## CCHC(O)O(a) → CCHCO(a) + O(a) on the Pt(111) facet
rev-vdW-DF2 results
remark: not checked against measurements
surface reaction energy ΔE, each adsorbate in its own cell: 0.30 eV

## bare Rh(111) facet, reaction WCl4* → WCl3* + Cl* (further dissociation; following WCl5 → WCl4* + Cl*; the grafted W is bonded to four Rh of the surface), slab model with a 0.99 nm² lateral cell
r²SCAN+rVV10 results
remark: not checked against measurements; other bonds change too; r2SCAN+rVV10's magnetism here may be an artefact
energy change of the reaction: -0.07 eV

## dissociation of adsorbed CH3NCH2 into adsorbed CH3N and CH2 on the (101) surface of θ-CuAl2, Al/Cu-terminated
RPBE//rev-vdW-DF2 results
remark: not checked against measurements
surface reaction energy ΔE, each adsorbate in its own cell: -0.28 eV

## CH3CH2CH* → CH3CH2C* + H* on the Mo/Si-terminated (110) surface of tetragonal MoSi2
optB88-vdW//rev-vdW-DF2 results
remark: not checked against measurements
surface reaction energy ΔE, each adsorbate in its own cell: -0.41 eV